Simulation summary

| Crystal | System | Method | Remark | Result |
|---|---|---|---|---|
| second TS in the oxidation of the In-As linkage of the In(OH)$_{2}$(H$_{2}$O)-AsH$_{2}$ InAs cluster by H$_{2}$O$_{2}$ in aqueous solution | 6 further explicit waters, etchant at 1 mol/L, multistep oxidation; at this point: As-O forms, In-As breaks, O-O breaks and H transfer | ωB97M-V/SMD//B3LYP-D4 | probably too high, as this functional overestimates saddles with a long O-O bond | Wiberg bond order (WBO) of the indium–arsenic bond to the leaving group 0.56; IAO atomic charge at the In centre 1.37 e; leaving As atom charge (IAO) -0.12 e |
| second reaction intermediate in the oxidation of the In–As bond of an In(OH)$_{2}$(H$_{2}$O)-AsH$_{2}$ cluster (model of InAs) by H$_{2}$O$_{2}$ in water | 1 further explicit water, etchant at 1 mol/L, multistep oxidation; at this point: with the bond whole and a new group other than water on the metal after the oxidant has split | ωB97M-V/SMD//B3LYP-D4 | - | Wiberg bond order (WBO) of the indium–arsenic bond to the leaving group 0.52; IAO atomic charge at the In centre 1.45 e; leaving As atom charge (IAO) 0.77 e |
| first transition state for cleavage of the In–As bond in the InAs cluster model In(OH)$_{2}$(H$_{2}$O)-AsH$_{2}$ by OH⁻ in aqueous solution | no further explicit waters, etchant at 1 mol/L, hydrolysis; at this point: In-O forms and In-As breaks | ωB97M-V/SMD//B3LYP-D4 | - | Wiberg bond order (WBO) of the indium–arsenic bond to the leaving group 0.14; IAO atomic charge at the In centre 1.57 e; leaving As atom charge (IAO) -0.60 e; In-O WBO (bond being formed) 0.28 |